Computed values

Calculations on Co₉Ta₂W [P4/mmm] with r2SCAN + SOC yield a MAE/V of -0.037 MJ/m³ and a MAE of -0.0036 meV per magnetic atom.
With r2SCAN + SOC, we obtain for Co₃Ge₂In₂ [C2/m] a MAE/V of 0.28 MJ/m³ and a MAE of 0.066 meV per magnetic atom.
Calculations on Co₂Ni₃ [I4/mmm] with r2SCAN + SOC yield a MAE/V of 1.28 MJ/m³, a MAE of 0.085 meV per magnetic atom, a μ₀H_a of 2.5 T, a magnetic hardness parameter of 1.00 and an upper limit of the energy product of 323 kJ/m³. Experiment gives Co0.4Ni0.6 (alloy, Fm-3m) a magnetic anisotropy constant of -0.0074 MJ/m³ (293 K, K1; composition in %).
With r2SCAN + SOC, we obtain for CoHf₂LaN₄ [Cmcm] a MAE/V of 0.58 MJ/m³, a MAE of 0.36 meV per magnetic atom, a μ₀H_a of 6.1 T, a magnetic hardness parameter of 3.60 and an upper limit of the energy product of 11 kJ/m³.
With r2SCAN + SOC, we obtain for CrRh9Pt2 [P4/mmm] a MAE/V of 0.17 MJ/m³ and a MAE of 0.18 meV per magnetic atom.
With r2SCAN + SOC, we obtain for IrRuV₂ [Immm] a MAE/V of 0.42 MJ/m³.
Calculations on C14 Be₂V with r2SCAN + SOC yield a MAE/V of -0.079 MJ/m³ and a MAE of -0.014 meV per magnetic atom.
Calculations on Fe₂O₅Sr₂ [Pbam] with r2SCAN + SOC yield a MAE/V of 0.041 MJ/m³ and a MAE of 0.015 meV per magnetic atom.
Calculations on NbO₄V [P2/c] with r2SCAN + SOC yield a MAE/V of 0.039 MJ/m³ and a MAE of 0.016 meV per magnetic atom.
With r2SCAN + SOC, we obtain for CoHf₃N [Cmcm] a MAE/V of 0.32 MJ/m³ and a MAE of 0.16 meV per magnetic atom.
Calculations on BiNiPt [P3̄m1] with r2SCAN + SOC yield a MAE/V of 1.93 MJ/m³ and a MAE of 0.71 meV per magnetic atom.
Calculations on F₇Li₂V₂ [P1̄] with r2SCAN + SOC yield a MAE/V of 0.015 MJ/m³ and a MAE of 0.0066 meV per magnetic atom.
Calculations on H₅MnRb₂ [P4/mmm] with r2SCAN + SOC yield a MAE/V of 0.50 MJ/m³ and a MAE of 0.45 meV per magnetic atom.
Calculations on Cr₂FeTe₄ [C2/m] with r2SCAN + SOC yield a MAE/V of 0.45 MJ/m³ and a MAE of 0.16 meV per magnetic atom.
With r2SCAN + SOC, we obtain for Ir₃MnSc₂ [P6₃/mmc] a MAE/V of 0.13 MJ/m³ and a MAE of 0.077 meV per magnetic atom.
With r2SCAN + SOC, we obtain for CaNiP₂V [I4̄m2] a MAE/V of -0.012 MJ/m³ and a MAE of -0.0063 meV per magnetic atom.
Calculations on FeSiTa₄ [P4/mcc] with r2SCAN + SOC yield a MAE/V of -5.41 MJ/m³ and a MAE of -3.2 meV per magnetic atom.
With r2SCAN + SOC, we obtain for ScFe6P4 [P-6m2] a MAE/V of 0.18 MJ/m³ and a MAE of 0.025 meV per magnetic atom.
With r2SCAN + SOC, we obtain for AlFe₃Ta₂ [P6₃/mmc] a MAE/V of 5.84 MJ/m³ and a MAE of 1.0 meV per magnetic atom.
With r2SCAN + SOC, we obtain for KCmS₄ [P4/nbm] a MAE/V of 1.21 MJ/m³ and a MAE of 1.1 meV per magnetic atom.
Calculations on Ca2CoAgN [P4/mmm] with r2SCAN + SOC yield a MAE/V of -0.35 MJ/m³ and a MAE of -0.20 meV per magnetic atom.
Calculations on Ga₂Ir₂MnNiTi₂ [P4̄m2] with r2SCAN + SOC yield a MAE/V of 0.79 MJ/m³, a MAE of 0.28 meV per magnetic atom, a μ₀H_a of 7.4 T, a magnetic hardness parameter of 3.71 and an upper limit of the energy product of 14 kJ/m³.
With r2SCAN + SOC, we obtain for KHgRuBr6 [P312] a MAE/V of -1.11 MJ/m³ and a MAE of -2.0 meV per magnetic atom.
With r2SCAN + SOC, we obtain for CoFe₄Si [P4/mmm] a MAE/V of -1.88 MJ/m³ and a MAE of -0.16 meV per magnetic atom.